DFT results

- monoclinic HfO$_{2}$ (#14), substitutional tantalum on the hafnium site adjacent to substitutional yttrium on the hafnium site (TaHf–YHf), charge -1, spin 1/2, about C1 symmetry, nucleus: O with 3 Hf at 2.11 to 2.28 Å and 1 Ta at 2.21 Å, 2.21 Å from the atom with the most spin: HSE06 ¹⁷O A-tensor eigenvalue of smallest magnitude 3.34 MHz, principal component of A(¹⁷O) with the second-largest magnitude 5.27 MHz, largest-magnitude principal value of the ¹⁷O hyperfine tensor -7.45 MHz, A$_{iso}$^core(¹⁷O) 1.58 MHz
- InGaZnO$_{4}$ (R3m) with [W_Ga] = 4.9×10²⁰ cm⁻³ (4% of all Ga sites), crystal with Ga and Zn in separate layers, periodic array of neutral dopants, at the undoped r2SCAN lattice, site symmetry 3m, no spin-orbit coupling: LAK on r2SCAN geometries (remark: not checked against measurements; another form is close in energy, and other methods may prefer it) doped-to-undoped band velocity ratio at the Fermi surface, corrected for supercell band folding 0.99, spectral weight of the unfolded band at the Fermi surface 99 %, proportion of the band's wavefunction weight on W sites at E = E$_{F}$ 0.4 %, host band weight on the substitution site before doping (at the Fermi surface) 0.7 %
- vitreous Al$_{3}$O$_{3}$N, reaction Al-N + NH3 → Al-NH2 + H-N of one molecule with one Al-N bond, at one 2.04 Å bond picked for a low transition state, with the attacked Al bonded to 1 O and 3 N, and the leaving N to 4 Al at angles of 107°, 110° and 112° to the bond: PBE0-D3(BJ) on r2SCAN+rVV10 geometries (remark: barely checked against measurements; a learned potential made the glass; other bonds change too; probably about 0.2 eV too low, to judge by coupled cluster on molecules; the search is unsure in glasses with a metal) E(TS) − E(free molecule) − E(empty glass) 0.95 eV
- otherwise H-passivated 4H-SiC(0001), reaction H(g) + SiH2Cl* → SiH2* + HCl(g) (abstraction by a radical) at a surface Si atom, a neighbouring Si bears H, 0.98 nm² cell: HSE06-D3(BJ)//r2SCAN+rVV10 (remark: r2SCAN+rVV10 missed its lab check on barriers) E$_{a}$ (relative to the adsorbed state) 0.45 eV, TS energy vs. separated reactants 0.45 eV, reverse barrier height with respect to the products in their adsorbed state 0.74 eV, overall barrier height, largest energy difference between any state and a later, higher one, counting desorption 0.45 eV